Calculated properties

Crystal; Space group; Case; Theory; IP [eV]
Sn3Nb2S10; #12; two-dimensional crystal, layer number N = 1; vdW-DF-cx; 5.8